First-principles data

Q: What does rev-vdW-DF2 give for *SiH2Br2 → *SiHBr2 + *H over Mo(111) (remark: it probably has a faster way to split; the saddle is mainly another motion than the bond's breaking; further bonds break past the saddle)?
A: The transition-state Si–H bond length for the bond being broken is 1.52 Å, the magnitude of the imaginary frequency at the transition state in the rigid-slab approximation is 125 1/cm, the Q_ads^TS (Bader, net) is -0.17 e and the ZPE correction to E_a,fwd is -0.02 eV.

Q: What does rev-vdW-DF2 give for SiH3Br* → SiH2Br* + H* on the Si-terminated tetragonal MoSi2(112) surface?
A: The transition-state Si–H bond length for the bond being broken is 1.74 Å, the magnitude of the imaginary frequency at the transition state in the rigid-slab approximation is 66 1/cm, the Q_ads^TS (Bader, net) is -0.36 e and the ZPE correction to E_a,fwd is -0.05 eV.